[r2SCAN+D3(BJ)] BiInSb2S6 (Cm): avg. 1NN shell distance (S site) = 2.773 angstrom
[GGA-PBEsol] GeSi9C2 (Pmm2), +2.4% uniaxial strain along [100]: V/N = 16.5 Å³ per atom
[TASK] Al4P2AsSb (P-42m): computed energy band gap = 1.40 eV
[vdW-DF3-opt2] ferroelectric orthorhombic HfO2, -4.5% [001] uniaxial strain, lateral dimensions fixed: computed lowest direct bandgap = 4.479 eV [lab value: unstrained HfO2 (phase not stated): smallest direct gap = 5.9 eV]